Computed values

Ba$_{2}$O$_{6}$PbZr (space group Fm-3m) | MACE-MPA-0+D3(BJ) (machine-learned potential) | bulk elastic modulus: 135 GPa
O$_{8}$SiTiZr$_{2}$ (space group Cmmm) | rigid-ion Morse (force field) | bulk elastic modulus: 266 GPa
aluminum nitride (AlN) (space group Fm-3m) | BLYP | bulk elastic modulus: 224 GPa [expt.: bulk modulus = 221 GPa (rocksalt)]
In2GaAlO6 (space group R3, #146) | SevenNet-l3i5 (machine-learned potential) | bulk elastic modulus: 162 GPa
tungsten (W) | DFT (PBE) | bulk elastic modulus: 307 GPa [expt.: bulk modulus = 310 GPa (soft)]
Al$_{3}$As$_{5}$Ga$_{5}$Sb$_{3}$ (space group P3m1) | PET-OMAD-S (machine-learned potential) | bulk elastic modulus: 58 GPa
NiAs-type titanium arsenide, started as NiAs type | PET-OMat-S (machine-learned potential) | bulk elastic modulus: 112 GPa
Cd$_{2}$SeTe (space group R3m) | PBE+D3(BJ) | bulk elastic modulus: 47 GPa
9R-zinc sulfide | MACE-MPA-0 (machine-learned potential) | bulk elastic modulus: 69 GPa [expt.: ZnS (cubic, F-43m): bulk modulus = 78 GPa (polycrystal, 293 K)]
cubic SrSnO3 (space group Pm-3m) | rev-vdW-DF2 | bulk elastic modulus: 134 GPa
B2 NiTi (space group Pm-3m) | DFT (PBE) | bulk elastic modulus: 162 GPa [expt.: bulk modulus = 140 GPa (B2)]
HfSe$_{2}$Te$_{2}$Zr (space group P2/m) | MACE-MPA-0 (machine-learned potential) (remark: doubtful: it relaxed to a cell whose proportions differ from the given one's by over 8%) | bulk elastic modulus: 10 GPa